Calculated properties

According to LDA, Cd₂Hg₂SeSTe₂ [Pmm2, no. 25] ((001) biaxial strain, ε = +0.5%) has a d_max from Hg to its first coordination shell of 2.773 Å and a strain perpendicular to the (001) plane of -0.741 %.
At the PBEsol level, HgLi₂GeO₄ [C222₁, no. 20] (under uniaxial strain of +3% in the [010] direction) shows a d_max from Hg to its first coordination shell of 2.290 Å and an average Poisson strain of -0.981 %.
According to LDA, Cd5Hg3Te8 [Pm] (-3% biaxial strain in the (010) plane) has a d_max from Hg to its first coordination shell of 2.791 Å and a strain perpendicular to the (010) plane of 3.512 %.
According to PBE, Hg₃Pd₇Ba₂O₁₄ [C2/m, no. 12] (under uniaxial strain of -1.2% in the [001] direction) has a d_max from Hg to its first coordination shell of 2.424 Å and an average Poisson strain of 0.646 %.
At the PBEsol level, ZnHg₂Pd [Pmm2, no. 25] ((001) biaxial strain, ε = -1.5%) shows a d_max from Hg to its first coordination shell of 3.141 Å and a strain perpendicular to the (001) plane of 2.189 %.
At the PBE level, KHg2 [Imma] (-1.2% uniaxial strain along [100]) shows a d_max from Hg to its first coordination shell of 3.233 Å and an average Poisson strain of 0.485 %.
At the PBEsol level, Li4HgGeO4 [C2/m] (at 12 GPa) shows a d_max from Hg to its first coordination shell of 1.983 Å and a volume change of -11.87 %.